GGA-PBEsol run on InAl2NP2 [Imm2], neutral In vacancy, 30-atom cell, from the pure elements (remark: doubtful) finished: formation energy = 4.2 eV
r2SCAN+SOC run on Ca₂Cu₃ZnGe₄ [No. 115], neutral native Ca interstitial (Caᵢ), 30-atom host supercell, chemical potentials taken from the elemental phases (remark: doubtful: it includes the strain energy of another functional's geometry) finished: formation energy = 2.8 eV
SevenNet-l3i5 (machine-learned potential) run on ZrCuGa [P-6m2], neutral Cu interstitial, 36-atom cell, from the pure elements finished: formation energy = 0.2 eV
vdW-DF2 run on In4GaAs4Sb [Cm], neutral As vacancy (site 2 of 4), 30-atom cell, from the pure elements (remark: doubtful: it includes the strain energy of another functional's geometry) finished: formation energy = 1.1 eV
mBEEF run on Fe₃Ni [No. 166], neutral vacancy on the Ni sublattice (VNi), 32-atom supercell, Ni-rich conditions (remark: doubtful: it includes the strain energy of another functional's geometry) finished: formation energy = 2.2 eV
rMS-RPBEl run on Lu₄Zr₃O₁₂ [No. 2], neutral Zr-on-Lu antisite (ZrLu) (site 1 of 2), 38-atom host supercell, chemical potentials taken from the elemental phases (remark: doubtful: it includes the strain energy of another functional's geometry) finished: formation energy = 1.8 eV
BEEF-vdW run on Y₃IrAl₃SnGe [No. 143], neutral vacancy on the Y sublattice (VY), 27-atom host supercell, chemical potentials taken from the elemental phases (remark: doubtful: it includes the strain energy of another functional's geometry) finished: formation energy = 2.9 eV
LAK run on WMo2Se6, neutral Mo-on-Se antisite (next to 2 Mo and 1 W) in a sheet, 27-atom cell, from the pure elements (remark: doubtful: it includes the strain energy of another functional's geometry) finished: formation energy = 4.2 eV